DFT results

At the PBEsol level, WC-type ZrSe (P-6m2) shows a density of electronic states g(E) within roughly 0.2 eV on either side of the Fermi level of 0.103 states/eV per atom, a GH of 80.04 GPa, a Hill-averaged Young's modulus of 199.6 GPa, an elastic stiffness coefficient c11 of 189.9 GPa, an elastic stiffness coefficient c12 of 80.84 GPa and an elastic stiffness coefficient c13 of 101.9 GPa.
At the HISS+SOC level, La₃CaMg₂ (P4/mmm, #123) shows a density of electronic states g(E) within roughly 0.2 eV on either side of the Fermi level of 0.720 states/eV per atom.
According to HSE06, WAlS₄ (Cmmm, #65) has a density of electronic states g(E) within roughly 0.2 eV on either side of the Fermi level of 0.437 states/eV per atom.
At the r²SCAN+rVV10 level, RuRhCdSn (F-43m) (on the lattice of RuRhZnSn) shows a density of electronic states g(E) within roughly 0.2 eV on either side of the Fermi level of 0.290 states/eV per atom and an average vF of 7.722 10⁵ m/s.